Calculated properties

r²SCAN+rVV10 predicts that an adatom of H on free-standing monolayer MoS2 (2H) under 2% biaxial compression (remark: such values missed their lab check) has a transition level ε(+/0) measured from the VBM of 0.99 eV, a transition level ε(+/0) measured down from the CBM of 1.04 eV, a defect level ε(+1/0) with respect to the vacuum level of -5.11 eV, a transition level ε(0/−) measured from the VBM of 1.82 eV, a transition level ε(0/−) measured down from the CBM of 0.21 eV and a defect level ε(0/-1) with respect to the vacuum level of -4.29 eV.
DD-r²SCAN predicts that the Irᵢ defect in alpha-quartz silicon(IV) oxide (net spin 0 μB at charge -1 and 1 μB at charge -2, in a metastable form at charge -1) has a transition level ε(−/2−) measured from the VBM of 7.70 eV and a transition level ε(−/2−) measured down from the CBM of 2.88 eV.
r²SCAN+rVV10 gives a vacancy of S in free-standing monolayer SnS (puckered) (remark: such values missed their lab check) a transition level ε(+/0) measured from the VBM of 0.51 eV, a transition level ε(+/0) measured down from the CBM of 1.36 eV, a defect level ε(+1/0) with respect to the vacuum level of -4.44 eV, a transition level ε(0/−) measured from the VBM of 1.58 eV, a transition level ε(0/−) measured down from the CBM of 0.29 eV and a defect level ε(0/-1) with respect to the vacuum level of -3.37 eV.
HSE06 predicts that a-In₂O₃:O_i (at a site where it rests at charge 0 as a peroxide ion, with O bonded to In at 2.12 Å, In at 2.20 Å, and O bonded to In at 2.17 Å, In at 2.21 Å) (remark: a learned potential made the glass; not checked against measurements, and a related check on crystals missed; one site in one model) has a transition level ε(0/2−) measured from the VBM of 1.81 eV.
r2SCAN predicts that a single Cu interstitial in amorphous SiO₂ containing one OH group for every six Si atoms (mean over cells' lowest sites) (remark: not checked against measurements; the glass is a bond-switching model) has a transition level ε(2+/+) measured from the VBM of 0.52 eV and a transition level ε(+/−) measured from the VBM of 4.00 eV.
r²SCAN with HSE06 band edges predicts that interstitial C in BN (F-43m) (remark: a lower state may be missing; a charge may not be stable; the host's gap may be too narrow) has a transition level ε(−/2−) measured from the VBM of 5.69 eV and a transition level ε(−/2−) measured down from the CBM of 0.10 eV.
DD-RSH-CAM gives the Cᵢ defect in cubic yttrium sesquioxide (remark: a lower state may be missing; the host's gap may be too wide; this method missed its lab check) a transition level ε(4+/2+) measured from the VBM of 3.70 eV, a transition level ε(4+/2+) measured down from the CBM of 3.38 eV, a transition level ε(−/2−) measured from the VBM of 5.92 eV and a transition level ε(−/2−) measured down from the CBM of 1.16 eV.
r²SCAN+rVV10 with HSE06 band edges gives the Si_Se defect in orthorhombic GeAsSe (Pnna) a transition level ε(2+/0) measured from the VBM of 0.51 eV and a transition level ε(2+/0) measured down from the CBM of 1.76 eV.
DD-RSH-CAM predicts that Ta on Pb's site in tetragonal PbTiO3 (P4mm) (remark: spin-orbit coupling matters here, and is left out; less sure for a partly filled d or f shell) has a transition level ε(3+/2+) measured from the VBM of 2.68 eV and a transition level ε(3+/2+) measured down from the CBM of 1.20 eV.
DD-r²SCAN predicts that the Alᵢ defect in diamond cubic elemental silicon (in its lowest form at each charge) has a transition level ε(2+/+) measured from the VBM of 0.18 eV, a pressure coefficient of the (+2/+1) transition level relative to the valence band maximum of 0 meV/GPa and a pressure coefficient of the energy separation from the (+2/+1) level up to the CBM of -17 meV/GPa. Experimentally, Si (Fd-3m) has a defect level above the valence band of 0.17 eV (for Al, interstitial Al, double donor, second donor level (+/++)).
r²SCAN+rVV10+SOC gives Mo_Te–V_Te complex with both defects in the same Te plane of free-standing monolayer 2H-MoTe₂ (remark: the same atoms are lower as another defect; such values missed their lab check) a transition level ε(+/0) measured from the VBM of -0.01 eV, a transition level ε(+/0) measured down from the CBM of 1.05 eV, a defect level ε(+1/0) with respect to the vacuum level of -4.96 eV, a transition level ε(0/−) measured from the VBM of 0.62 eV, a transition level ε(0/−) measured down from the CBM of 0.42 eV and a defect level ε(0/-1) with respect to the vacuum level of -4.32 eV.
HSE06 gives interstitial W in B-Ta2O5 (C2/c) (remark: a lower state may be missing; spin-orbit coupling matters here, and is left out; less sure for a partly filled d or f shell; an unsure finite-size correction; the host's gap is unsure; this method missed its lab check) a transition level ε(6+/5+) measured from the VBM of 2.61 eV and a transition level ε(6+/5+) measured down from the CBM of 2.15 eV.
DD-r²SCAN gives the Coᵢ defect in alpha-aluminum(III) oxide (net spin 0 μB at charge +3 and 1 μB at charge +2, in a metastable form at charge +2) (remark: a lower electronic state was found) a transition level ε(3+/2+) measured from the VBM of 2.89 eV and a transition level ε(3+/2+) measured down from the CBM of 7.25 eV.
DD-r²SCAN gives the Agᵢ defect in beta-trisilicon tetranitride (in its lowest form at each charge) (remark: not checked against measurements) a transition level ε(+/0) measured from the VBM of 5.21 eV, a pressure coefficient of the (+1/0) transition level relative to the valence band maximum of 6 meV/GPa and a pressure coefficient of the energy separation from the (+1/0) level up to the CBM of 8 meV/GPa.
HSE06 on r²SCAN geometries gives an extra Ru atom in phosphosilicate glass with one P to eight Si (mean over cells' lowest sites) (remark: not checked against measurements; the glass is a bond-switching model) a transition level ε(3+/2+) measured from the VBM of 0.40 eV, a transition level ε(2+/+) measured from the VBM of 2.54 eV, a transition level ε(+/0) measured from the VBM of 3.95 eV and a transition level ε(0/−) measured from the VBM of 5.17 eV.
HSE06 + a hydrogenic model with r²SCAN's band mass predicts that the Hf_Cd defect in wurtzite cadmium(II) selenide (remark: spin-orbit coupling matters here, and is left out; less sure for a partly filled d or f shell) has a transition level ε(2+/+) measured from the VBM of 1.52 eV, a transition level ε(2+/+) measured down from the CBM of 0.07 eV, a transition level ε(+/0) measured from the VBM of 1.57 eV and a transition level ε(+/0) measured down from the CBM of 0.02 eV.